First-principles data

clean Mo(110), reaction C6H6 → C6H5* + H* (by C-H scission), 1.12 nm² cell / r²SCAN+rVV10 / Bader charge on the reacting Mo atom in the transition state 0.32 e / Bader charge on the reacting C atom in the transition state -0.42 e / Bader charge on the reacting H atom in the transition state -0.16 e